First-principles data

r²SCAN with HSE06 band edges run on B-Nb2O5 (space group C2/c), Sr on Nb's site (remark: a charge may not be stable; the host's gap is unsure; the carriers probably lie mostly on the host's atoms) finished: transition level above valence band (+1/0) = 1.56 eV, transition level below conduction band (+1/0) = 2.50 eV, transition level above valence band (0/-1) = 1.70 eV, transition level below conduction band (0/-1) = 2.36 eV
HSE06 on r²SCAN geometries run on GaN (P63mc) with Sn on 2.78% of the N sites (1.2×10²¹ cm⁻³), periodic array of neutral dopants, at the undoped r2SCAN lattice, no spin-orbit coupling (remark: not checked against measurements) finished: dopant scattering potential for holes (rms matrix element times cell volume, between states 0.61 Å⁻¹ apart and 0.17 eV from the band edge) = 62 eV Å³
B2GP-PLYP-D3(BJ)//ωB97X-D3(BJ) run on gas-phase dissociative ionization e⁻ + LaEt2(NH2) → LaEt(NH2) + C2H5⁺ + 2 e⁻ (remark: not checked against measurements) finished: thermochemical threshold energy at 0 K = 10.65 eV
HSE06 run on rhombohedral bismuth(III) telluride, Ba_Bi defect (remark: a charge may not be stable; a further charge may be stable; this method missed its lab check) finished: highest stable charge = 1 e, lowest stable charge = -1 e
r²SCAN ΔSCF on r²SCAN+rVV10 geometries run on GaN(10-10), with one F on each top Ga and one H on each top N, surface Ga atom (bonded to 3 N, and to Cl of the adsorbate; 1.6 Å below the adsorbate-free surface's top heavy atom) beside reacted HfCl4 (turned into Cl4FHf (with F from the slab, on F and Ga)), adsorption density 1.01 nm⁻² (remark: its lab check passed, but had no case like this; its calibration, in a metal, may not carry over; other products may be lower) finished: core-level Ga 2p3/2 binding energy (from the vacuum level of the adsorbate-free surface, calibrated to one measured line) = 1124.12 eV
optB88-vdW//rev-vdW-DF2 run on CH3NH adsorbed on Pt(111) (remark: the same calculation in rev-vdW-DF2 missed its lab check) finished: formation energy (against CH4(g), NH3(g) and H2(g)) = 0.61 eV
r²SCAN+rVV10 run on H/Si(100)-(2×1) with one H at each end of every dimer, reaction Si-H* + Si(OEt)4 → Si-OEt* + SiH(OEt)3 (ligand's swap with surface hydrogen), calculated in a cell of 1.18 square nanometers (remark: its k-points omit Γ, so the gap may be too wide) finished: lowest unoccupied level of the slab (after the step, with any gaseous product gone, relative to vacuum) = -3.33 eV
r²SCAN on HSE06 geometries run on β-Ga2O3 (space group C2/m), Al on Ga's site next to Ca on Ga's site, charge 0, spin 1/2, on the Ga site with 6 O at a mean 2.00 Å and the Ga site with 6 O at a mean 2.00 Å, about C1 symmetry, nucleus: Ga with 4 O at 1.83 to 1.87 Å, 4.19 Å from the atom with the most spin finished: quadrupole coupling eQVzz/h of ⁶⁹Ga = 14.7 MHz, net spin on the atom (in its Voronoi cell) = 0.001 electrons
HSE06 run on calcium fluoride (space group Fm-3m), Pb_Ca defect finished: distance from the Pb atom to its nearest neighbour, F (charge +2) = 2.17 Å, displacement of the Pb atom from the lattice site (charge +2) = 0.00 Å, distance from the Pb atom to its nearest neighbour, F (charge 0) = 2.48 Å, displacement of the Pb atom from the lattice site (charge 0) = 0.01 Å, distance from the Pb atom to its nearest neighbour, F (charge -2) = 2.50 Å, displacement of the Pb atom from the lattice site (charge -2) = 0.33 Å
r²SCAN+rVV10 run on Si2N2O (amorphous, surface groups per nm²: 1.7 NH2, 3.4 OH, 3.4 NH), etch step (*NH)2(*O)SiF + HF(g) + NH3(g) → (*NH)2SiF2 + *OH + NH3(g) (HF breaking the Si-O back bond, with NH3 as the proton's relay), on the Si atom starting with Si–F (1.59 Å), Si–O (1.64 Å) and Si–N (1.69, 1.71 Å) bonds, rupture of the 1.64 Å bond, 1.18 nm² per cell (remark: this method missed its lab check on barriers; a proton is already shared or passed in the adsorbed state; its edge-sharing tetrahedra may be unusually reactive; one patch of a glass that a learned potential made; one site of one small amorphous model; the surface is metastable, as it has a lower form) finished: activation barrier (from the adsorbed state) = 1.12 eV
ωB97X-D3(BJ) run on activated complex in the gas-phase protolytic reaction between PtF6 and HCl that yields PtClF5 and HF, step 2 of the 2-step triplet mechanism finished: magnitude of the imaginary frequency = 144 cm-1, total Hirshfeld charge on the first reactant's atoms = -0.26 e, net spin population on the first reactant's atoms = 1.06
DD-RSH-CAM run on ordered In0.25Al0.75P (space group P-43m), S_P defect, alloy with an ordered atomic arrangement (remark: this method missed its lab check) finished: highest stable charge = 1 e, lowest stable charge = 0.00 e
harmonic transition-state theory on r²SCAN+rVV10//rev-vdW-DF2 run on reaction Ru(cymene)(chd)* → Ru(cymene)* + chd* on Ru(10-15) precovered with 11.8 H per nm², 1.69 nm² cell, chd: 1,3-cyclohexadiene, cymene: p-cymene (remark: the same calculation in rev-vdW-DF2 missed its lab check on clean surfaces' barriers; an adsorbate's ring lies on the surface, and has nearly left its metal; an adsorbed state may be short-lived; it may split as it lands; the barrier may be far too high, as the path may not begin at the reactant's lowest pose; may be too fast, as any rise to the separated fragments isn't counted) finished: log10 of the forward rate constant in s⁻¹ (200 °C) = 10.3, log10 of the forward rate constant in s⁻¹ (300 °C) = 10.9, log10 of the forward rate constant in s⁻¹ (400 °C) = 11.3
optB86b-vdW run on bilayer of H-WSTe (Te-W-S from the bottom) on H-WSTe (S-W-Te from the bottom) in AbA BcB stacking, anion positions in capital letters, lowest atomic plane first (remark: not checked against measurements) finished: electrostatic potential step (vacuum above minus below) = -17.6 mV, interlayer shear mode of rigid layers = 13.6 cm-1, interlayer breathing mode of rigid layers = 24.0 cm-1, splitting of the top two valence bands at K = 40 meV, mean electrostatic potential at the upper layer's atoms minus the lower's = -13.8 mV
B3LYP-D4/C-PCM with no outer waters run on monoanion [Au(C2O4)2]⁻ in water solution, square planar, singlet, ligand bound by 4 carboxyl O; ligand, in any protonation state: oxalate finished: highest harmonic wavenumber = 1780 cm-1
ωB97M-V//ωB97X-D3(BJ) run on the gas-phase dissociation W(CO)5(thf)⁺ → W(CO)4(thf) + CO⁺, thf: tetrahydrofuran (remark: not checked against measurements; far from the other functionals) finished: dissociation energy at 0 K = 8.89 eV
HSE06 on r²SCAN+rVV10 geometries run on anatase polymorph of TiO2 with substitution of 1 Ti by Dy and 1 O by F in every 16 formula units, most favorable arrangement found, no external stress (remark: the same calculation in r2SCAN+rVV10 missed its lab check; the rutile cell can't hold a distortion that may lower it; the frozen 4f shell biases this method; these methods wrongly put other TiO2 phases below rutile) finished: energy relative to the rutile phase = -100.0 meV per formula unit
r²SCAN+rVV10//rev-vdW-DF2 run on reaction Mo((CH3)3CN)2(N(CH3)2)2* → Mo((CH3)3CN)2(CH3NCH2)(N(CH3)2)* + H* on Si-terminated tetragonal MoSi2(112) precovered with 4.8 CH3 per nm², 1.65 nm² of surface per periodic cell (remark: the same calculation in rev-vdW-DF2 missed its lab check on clean surfaces' barriers; the barrier may be too high, as the path starts above the reactants' lowest state; the surface itself rearranges; the layer rearranges into a higher form than its reference, and a lower one may exist; it binds differently on the clean surface) finished: energy of the transition state less that on the clean surface, both relative to the gas = 3.31 eV
PBEsol run on (0001) surface of β-Si3N4 bearing 6.0 NH2 and 6.0 NH per square nanometer, band of the Si-N stretch of NH2 bonded to Hf and Si (3 modes per cell) at the reacting site before the step N-H* + N-Hf(NH2)3* → (N)2Hf(NH2)2* + NH3 (earlier: HfCl4 binds at N-H and loses Cl as HCl, then NH3 replaces the grafted group's Cl with NH2, releasing HCl (three times)), cell covering 1.5 square nanometres (remark: not checked against measurements) finished: infrared intensity (per cell, field normal to the surface) = 13 km/mol
r²SCAN+rVV10 run on fluorinated TiO2(101) (anatase) bearing 5.2 terminal F/nm² and 5.2 bridging F/nm², etch step *TiF + *O + HF(g) + H2O(g) → *TiF-F + *O-H + H2O(g), where F is shared with Ti (HF splitting its H-F bond over TiF and O, with H2O as the proton's relay), at a site with one Ti that starts bonded to O at 1.86, O at 1.93, O at 1.93, O at 1.96, O at 2.00 and F at 1.98 Å, 1.16 nm² cell (remark: the saddle covers only a later part of the step; so low a frequency is only rough) finished: lower bound on the transition state's imaginary frequency = 86 cm-1
r²SCAN+rVV10//rev-vdW-DF2 run on solid Bi(C10H21O)3 (C10H21O has SMILES CC(C)C([O-])(C(C)C)C(C)C), molecular crystal, SG P21/c, 4 f.u./primitive cell (remark: the same calculation in rev-vdW-DF2 missed its lab check on differences between like compounds) finished: static sublimation energy (no vibrations) = 174.8 kJ/mol, sublimation enthalpy at 298 K (estimated as the static energy minus 2RT) = 169.9 kJ/mol
HSE06 on r²SCAN geometries run on amorphous InGaZnO4 (a-InGaZnO4), H atom (neighbours Zn at 1.64 Å (which has 3 O), In at 1.98 Å (5 O); nearest O at 2.70 and 2.76 Å) at an O vacancy holding one H (charge 0; as H on metal; the missing O was bonded to 3 In and 1 Zn; nearest metals Zn at 1.8 Å, In at 2.2 Å, In at 2.4 Å, In at 2.6 Å and Zn at 3.0 Å) (remark: a learned potential made the glass; it may ionize in a larger cell; this form is never the stable one in HSE06) finished: net s spin on the atom (in its PAW sphere) = 0.001 electrons
r2SCAN run on amorphous mixed oxide of indium, gallium and zinc in the atomic proportions 1:3:6, O atom (bonded to 1 Ga and 2 Zn; 2.62 Å from the defect) at an O vacancy holding two H (charge +2; as one H on metal and a hydroxyl; the missing O was bonded to 1 Ga and 3 Zn; nearest metals Ga at 1.6 Å, Zn at 2.1 Å, Zn at 2.1 Å, Zn at 2.6 Å and In at 3.4 Å) (remark: not checked against measurements; a learned potential made the glass; without the cell's charged background, about 0.2 eV higher per unit of positive charge; with the core hole its sign may differ) finished: initial-state O 1s binding-energy shift (relative to its element's mean in the defect-free film) = 0.08 eV, initial-state O 1s binding-energy shift (relative to the same atom without the defect) = 0.43 eV
HSE06 run on m-hafnia, nearest-neighbor Zr_Hf–Sr_Hf pair, charge -1, spin 1/2, about C1 symmetry, nucleus: Hf with 7 O at 2.04 to 2.21 Å, 3.09 Å from the atom with the most spin (remark: the isotropic part lacks core polarization) finished: principal ¹⁷⁷Hf hyperfine value (smallest in size) = -6.33 MHz, principal ¹⁷⁷Hf hyperfine value (middle in size) = -6.42 MHz, principal ¹⁷⁷Hf hyperfine value (largest in size) = -7.25 MHz
HSE06 on r²SCAN geometries run on amorphous In-Zn oxide (In:Zn = 5:1), Zn atom (bonded to 4 O at 1.94 to 2.06 Å), defect-free, quenched sample 6 (remark: such values missed their lab check; a learned potential made the glass) finished: quadrupole coupling C_Q of ⁶⁷Zn = 12.1 MHz
PBEsol + Landauer transport run on Mo at the Σ3 (111)[1-10] symmetric tilt grain boundary (coherent twin) in fcc Rh, substituting for Rh, 3.2 solute atoms per nm² (remark: the same calculation in r2SCAN missed its lab check on pure metals' clean boundaries; may not be converged) finished: specific resistance added to the clean boundary's = 0.132 fΩ m², specific resistance = 0.210 fΩ m², mean electron reflection probability = 31.6 %, Landauer conductance per area = 1.504 ×10¹⁵ S/m²
RPBE//rev-vdW-DF2 run on *AlI4 → *AlI3 + *I on Al3Ti(110) (Al-terminated) (remark: this method puts whole depositions too far uphill; a pose with a barely broken bond is lower) finished: reaction energy (each species adsorbed separately) = -0.86 eV
r2SCAN run on TiTaN2 (space group I41/amd), Zn_Ta defect, alloy with an ordered atomic arrangement finished: Bader charge of Zn = 1.23 e, magnetic moment of Zn = 0 μB, relaxation volume = -0.2 Å³, shortest Zn-N distance = 2.11 Å
r2SCAN run on amorphous mixed oxide of indium, gallium and zinc in the atomic proportions 4:1:1, In atom (bonded to 5 O; 3.71 Å from the defect) at interstitial H (charge -1; as H on metal; nearest metals Zn at 1.7 Å, In at 1.9 Å, In at 3.1 Å, Zn at 3.2 Å and In at 3.2 Å) (remark: such values missed their lab check, which had only other elements; a learned potential made the glass; usually not the lowest form at this charge) finished: quadrupole coupling C_Q of ¹¹⁵In = -231 MHz, field-gradient asymmetry η = 0.66
r2SCAN run on rutile stannic oxide, nearest-neighbor N_O–N_O pair, charge +2, C1 symmetry, atom: one of the defect's two N, with 1 N and 3 Sn as neighbours finished: single-atom (Einstein) wavenumber (stiffest axis, with all other atoms held) = 958 cm-1, single-atom (Einstein) wavenumber (middle axis, with all other atoms held) = 521 cm-1, single-atom (Einstein) wavenumber (softest axis, with all other atoms held) = 301 cm-1
DD-r²SCAN run on baddeleyite (zirconium dioxide), Ba_Zr defect, μ_tot(q = 0) = 0 μB, μ_tot(q = -1) = 1 μB (remark: one charge is never the lowest (negative U); such values missed their lab check) finished: vertical emission energy if radiative (electron capture at charge 0) = 0.13 eV
HISS run on zinc on the aluminum site near the interface of a-Al2O3 on a-InGa3Zn2O8, at a depth of 0.7 Å in amorphous Al2O3 from interface 1, 6-fold coordinated by O (remark: one site in one model; the glass itself may hold the carrier; the same calculation in HSE06 missed its lab check) finished: transition level above valence band of amorphous InGa3Zn2O8 (0/-1) = 0.92 eV